First-principles data

* Li₂ZnSiSe₄(010) surface in Pmn2₁, against: water: band alignment (HSE06, as a correction to r²SCAN+rVV10) band-edge margin for hydrogen production at pH 7 with the HSE06 hybrid functional 1.16 eV, VBM offset below the O₂/H₂O redox level at pH 7 (HSE06) 0.64 eV, minimum HSE06 band-edge margin of the lowest-energy surface for straddling the water redox potentials at neutral pH 0.64 eV